Q: What does r²SCAN+rVV10 give for RbMnAs (rubidium manganese arsenide) [P4/nmm]?
A: The E$_{form}$ is -0.66 eV per atom.

Q: What does r2SCAN give for LuMnO$_3$ (lutetium manganese oxide) [Pnma]?
A: The E$_{form}$ is -2.99 eV per atom.

Task: estimate the r²SCAN+U+rVV10 result for BiNi$_3$O$_6$ (bismuth nickel oxide) [P2$_1$2$_1$2$_1$].
Answer: E$_{form}$ -1.04 eV per atom

Task: estimate the r²SCAN+rVV10 result for GeAs$_2$S$_5$ [P6$_3$/mmc].
Answer: E$_{form}$ -0.12 eV per atom

Task: estimate the r²SCAN+U result for Sr3MnO5 [P4cc].
Answer: E$_{form}$ -2.64 eV per atom

Q: What does r²SCAN+U give for BaAg$_2$MnO$_6$ (barium silver manganese oxide) [P$\bar{1}$]?
A: The E$_{form}$ is -1.33 eV per atom.

Task: estimate the r²SCAN+rVV10 result for SnIr$_2$O$_7$ (tin iridium oxide) [P2$_1$/c].
Answer: E$_{form}$ -1.05 eV per atom

Q: What does HSE06 give for Zr$_8$K$_{15}$ClO$_{24}$ [P1]?
A: The E$_{form}$ is -2.47 eV per atom.

Q: What does r²SCAN+U give for NaCu$_2$O$_2$ (sodium copper oxide) [C2/m]?
A: The E$_{form}$ is -1.06 eV per atom.

Q: What does r²SCAN+rVV10 give for Ag$_2$TeO$_2$ [Pc]?
A: The E$_{form}$ is -0.61 eV per atom.

Q: What does r²SCAN+rVV10 give for BeAl2Ge2As4 [P-421m]?
A: The E$_{form}$ is -0.35 eV per atom.

Task: estimate the r²SCAN+U+rVV10 result for CoWO3(CO3) [No. 7].
Answer: E$_{form}$ -1.77 eV per atom

Q: What does r2SCAN give for GaSi3N5 [Cm]?
A: The E$_{form}$ is -1.01 eV per atom.

Task: estimate the r2SCAN result for Sr2AgF7 [I4/mcm].
Answer: E$_{form}$ -2.93 eV per atom

Task: estimate the r²SCAN+rVV10 result for PtSb$_2$S$_4$ [I4cm].
Answer: E$_{form}$ -0.29 eV per atom

Task: estimate the r²SCAN+rVV10 result for Nb$_2$Se$_5$ (niobium selenide) [Pm].
Answer: E$_{form}$ -0.88 eV per atom